Computed values

* SrAl2C2 (space group P-3m1): r²SCAN lowest optical phonon at the zone centre (negative if imaginary) 144.9 cm⁻¹, mean lattice thermal conductivity at 300 K 21.29 W/(m K), lattice thermal conductivity across the c axis at 300 K 24.61 W/(m K), lattice thermal conductivity along the c axis at 300 K 14.64 W/(m K), mean lattice thermal conductivity at 300 K with a single isotope of each element 21.48 W/(m K)